## YNb3Fe8 (P3m1), neutral Nb vacancy (next to 12 Fe, 1 Nb and 3 Y), 36-atom cell
GGA-PBEsol results
DOS near E_F (about ±0.4 eV): 1.246 states/eV per atom
degree of spin polarisation around E_F: -5.73 %
net magnetic moment of the simulation cell (spin only): 22.86 μB
largest atomic spin magnetic moment: 1.431 μB

## Ag7Sn (Fm-3m), neutral V_Sn, 32-atom cell
BEEF-vdW results
DOS near E_F (about ±0.4 eV): 0.291 states/eV per atom

## LaNiRhSn2 (P4/nmm), neutral V_Ni, 30-atom cell
r²SCAN results
DOS near E_F (about ±0.4 eV): 0.547 states/eV per atom

## Pt5Zn (P4/mmm)
HISS results
DOS near E_F (about ±0.4 eV): 0.720 states/eV per atom